First-principles data

Formula, Space group, Functional, E_g^dir (r2SCAN starting bands) [eV]
HgCdAs₂P₂, C2, r2SCAN, 1.27